Simulation summary

Task: estimate the r2SCAN meta-GGA result for Lu3Ag2AuO6 (C2/m).
Answer: computed band-gap energy 2.66 eV